Computed values

RPBE predicts that the coincidence interface of B20 CoSi(001) with bcc Ta(110) (commensurate 6:15 supercell, rotated 1°, with Ta strained 2.7%/-3.2%) (remark: the same calculation in r2SCAN missed its lab check; an idealized interface; the interface was relaxed in a higher electronic state; its electronic or magnetic state is unsure) has a work of adhesion of 3.34 J/m^2. RPBE gives the MnP-type NiSi(010) / N-terminated rock-salt TaN(111) (7 atomic planes) / MnP-type NiSi(010) junction (written from the bottom layer up, lattice-matched with 3:10:3 surface cells, strains up to 2.3%, close-packed rows misoriented by 7° at the lower interface and 7° at the upper) (remark: the same calculation in r2SCAN missed its lab check; an idealized interface; a layer is distorted or partly rebuilt) a work of adhesion between the TaN and the upper NiSi of 0.87 J/m^2. PBEsol predicts that the Mo2N (fcc metal with ordered N in half of its octahedral holes)(001) / bcc W(110) junction (written bottom/top, 3:8 surface unit cells matched, mismatch strain up to 2.7%, each crystal twisted by 8° from the previous one (close-packed rows)) (remark: the same calculation in r2SCAN missed its lab check; an idealized interface) has a Wad (W on Mo2N) of 4.16 J/m^2. r²SCAN gives the coincidence interface of Ir(111) with β-Si3N4(0001) (25:3 coincidence cell, rotation angle 30°, Si3N4 strained by 3.2% and 3.2%) (remark: this method missed its lab check; an idealized interface) a work of adhesion of 2.36 J/m^2. vdW-DF-cx gives the bcc W(110) / one sheet of 2H-TaS2 / bcc W(110) junction (listed from the bottom up, matched at 11:8:11 surface cells, strained by up to 2%, each crystal's close-packed rows turned from the last one's by 11° then 11°, taking the sheet's zigzag rows) (remark: the same calculation in r2SCAN missed its lab check; an idealized interface) a work of adhesion (between the 2H-TaS2 and the upper W) of 2.03 J/m². RPBE gives the bcc W(110) / D022 Al3Nb(112) junction (from bottom to top, 12:3 cell coincidence, strain no more than 1%, close-packed rows aligned) (remark: the same calculation in r2SCAN missed its lab check; an idealized interface) a work of adhesion between the lower W and the upper Al3Nb of 3.83 J/m^2. r2SCAN+rVV10 predicts that the coincidence interface of Ir(111) with N-terminated wurtzite AlN(000-1) (4:3 coincidence cell, rotation angle 30°, AlN strained by 1% and 1%) (remark: the same calculation in r2SCAN missed its lab check; an idealized interface) has a work of adhesion of 3.57 J/m^2 and a W_sep for adhesive failure, both faces keeping their interfacial atoms of 4.76 J/m^2. PBEsol gives the bcc W(110)/TiN(111)/bcc W(110) junction with 7 atomic layers of N-terminated rock-salt TiN (ordered bottom → top, 10:9:10 lateral supercell, strained ≤1.3%, close-packed directions in parallel) (remark: the same calculation in r2SCAN missed its lab check; an idealized interface) a Wad between the TiN and the upper W of 5.42 J/m^2. r²SCAN predicts that the hcp Ru(0001) / D022 Al3Nb(112) junction (written bottom/top, 13:3 surface unit cells matched, mismatch strain up to 2%, each crystal twisted by 21° from the previous one (close-packed rows)) (remark: this method missed its lab check; an idealized interface) has a work of adhesion between the lower Ru and the upper Al3Nb of 4.04 J/m^2. RPBE predicts that the contact between (111)-oriented fcc Rh and (010)-oriented MnP-type NiSi (written bottom/top, 23:5 surface unit cells matched, mismatch strain up to 0.4%, each crystal twisted by 3° from the previous one (close-packed rows)) (remark: the same calculation in r2SCAN missed its lab check; an idealized interface; a lower structure may exist) has a work of adhesion between the lower Rh and the upper NiSi of 3.36 J/m^2. PBEsol predicts that the C11b-MoSi2(110)/B1-TiN(111) (7 atomic planes, N-terminated)/C11b-MoSi2(110) stack (written from the bottom layer up, lattice-matched with 3:7:3 surface cells, strains up to 0.8%, close-packed rows misoriented by 19° at the lower interface and 19° at the upper) (remark: the same calculation in r2SCAN missed its lab check; an idealized interface) has a work of adhesion between the TiN and the upper MoSi2 of 3.13 J/m^2. PBEsol predicts that the fcc Rh(001) / 4 atomic planes of rock-salt TiN(001) / fcc Rh(001) junction (written from the bottom layer up, lattice-matched with 5:4:5 surface cells, strains up to 0.3%, close-packed rows misoriented by 27° at the lower interface and 27° at the upper) (remark: the same calculation in r2SCAN missed its lab check; an idealized interface) has a Wad between the TiN and the upper Rh of 2.33 J/m^2. PBEsol predicts that the fcc Cu(111) / bcc W(110) junction (written bottom/top, 10:8 surface unit cells matched, mismatch strain up to 1.2%, each crystal twisted by 6° from the previous one (close-packed rows)) (remark: the same calculation in r2SCAN missed its lab check; an idealized interface) has a Cu/W work of adhesion, Cu lower and W upper of 4.05 J/m^2. r²SCAN predicts that the N-terminated rock-salt TaN(111) / Al-terminated θ-CuAl2(110) junction (written bottom/top, 7:3 surface unit cells matched, mismatch strain up to 1.6%, each crystal twisted by 17° from the previous one (close-packed rows)) (remark: this method missed its lab check; an idealized interface) has a Wad (CuAl2 on TaN) of 0.85 J/m^2. RPBE gives the coincidence interface of NiAl(110) with N-terminated wurtzite AlN(000-1) (8:11 coincidence cell, rotation angle 12.4°, AlN strained by 3.7% and -2.7%) (remark: the same calculation in r2SCAN missed its lab check; an idealized interface; the partner is strained, as a thick film wouldn't be; a lower structure may exist; depends a little on the partner's thickness) a work of adhesion of 2.77 J/m^2. r²SCAN gives the Si-terminated fluorite CoSi2(111) / Si-terminated fluorite NiSi2(111) junction (from bottom to top, strain no more than 0.7%, close-packed rows aligned) (remark: this method missed its lab check; an idealized interface) a Wad (NiSi2 on CoSi2) of 3.03 J/m^2. RPBE predicts that the fcc Cu(001) / Al-terminated L12 Al3Sc(001) junction (written bottom/top, 13:5 surface unit cells matched, mismatch strain up to 0.1%, each crystal twisted by 15° from the previous one (close-packed rows)) (remark: the same calculation in r2SCAN missed its lab check; an idealized interface) has a work of adhesion between the lower Cu and the upper Al3Sc of 2.19 J/m^2. r2SCAN+rVV10 gives the fcc Rh(111) / one sheet of h-BN / fcc Rh(111) junction (listed from the bottom up, matched at 13:16:13 surface cells, strained by up to 1.8%, each crystal's close-packed rows turned from the last one's by 14° then 14°, the two leads aligned, taking the sheet's zigzag rows) (remark: the same calculation in r2SCAN missed its lab check; an idealized interface; a layer is distorted or partly rebuilt; it has moments that may be an artifact) a work of adhesion (between the h-BN and the upper Rh) of 0.85 J/m². PBEsol predicts that the CsCl-type RuAl(110) / 11 atomic planes of N-terminated rock-salt TiN(111) / CsCl-type RuAl(110) junction (listed from the bottom up, matched at 6:10:6 surface cells, strained by up to 1.6%, each crystal's close-packed rows turned from the last one's by 19° then 19°) (remark: the same calculation in r2SCAN missed its lab check; an idealized interface) has a work of adhesion between the TiN and the upper RuAl of 3.33 J/m^2. r²SCAN gives the rock-salt TaC(001) / fcc Ir(111) junction (listed from the bottom up, matched at 10:15 surface cells, strained by up to 1.9%, each crystal's close-packed rows turned from the last one's by 4°) (remark: this method missed its lab check; an idealized interface) a Wad (Ir on TaC) of 2.90 J/m^2. RPBE gives the fcc Cu(111) / AlAu2-terminated P21/m AuAl(101) junction (listed from the bottom up, matched at 11:2 surface cells, strained by up to 2.1%, each crystal's close-packed rows turned from the last one's by 7°) (remark: the same calculation in r2SCAN missed its lab check; an idealized interface) a work of adhesion between the lower Cu and the upper AuAl of 1.66 J/m^2. r²SCAN gives the bcc Mo(110) / 4 atomic planes of hcp Ti(0001) / fcc Cu(111) junction (listed from the bottom up, matched at 10:9:12 surface cells, strained by up to 1.9%, each crystal's close-packed rows turned from the last one's by 0° then 29°) (remark: this method missed its lab check; an idealized interface) a work of adhesion (between the lower Mo and the Ti) of 4.76 J/m² and an adhesion energy of the Ti/upper Cu interface of 3.32 J/m^2. PBEsol predicts that the interface between hcp Ti(0001) and hcp Ru(0001) (3 small configurations sampled and the lowest in energy kept, lower crystal first, 2D unit cells matched 13:16, largest strain 1.1%, 14° between the crystals' close-packed rows, about 25% of each interface plane's atoms randomly swapped with the other's) (remark: the same calculation in r2SCAN missed its lab check; the mixing is imposed, and needn't be stable) has a work of adhesion (WoA) at the bottom Ti/top Ru interface, incl. demixing energy of 5.77 J/m^2. r²SCAN predicts that the rock-salt TiC(001) / bcc W(110) junction (written bottom/top, 5:7 surface unit cells matched, mismatch strain up to 1.8%, each crystal twisted by 9° from the previous one (close-packed rows)) (remark: this method missed its lab check; an idealized interface) has a Wad (W on TiC) of 3.70 J/m^2.